First-principles data

| Crystal | Space group | Case | Method | Surface energy σ [J m⁻²] |
|---|---|---|---|---|
| K2 N2 Si1(110) | Ibam | - | DFT (r2SCAN) | 0.31 |
| MgSb₂ (magnesium antimonide) | Immm | (114) surface | r2SCAN+rVV10 | 0.51 |
| Ge1 Sb2 Te4(112̄0) | R3m | - | r2SCAN+rVV10 | 0.50 |
| BaIrO₂ (barium iridium oxide) | Cmcm | (010) surface | DFT (r2SCAN) | 0.65 |
| YAuO₂ (yttrium gold oxide) | R3̄m | (011̄2) surface | DFT (r2SCAN) | 0.75 |
| Sn₅S₇ (tin sulfide) | C2/m | (100) surface | r2SCAN+rVV10 | 0.28 |
| Pd₅SnSi (palladium tin silicide) | P4/mmm | (100) surface | DFT (r2SCAN) | 1.55 |
| CdZn2S3 | Cmc21 | (100) surface | r2SCAN+rVV10 | 0.60 |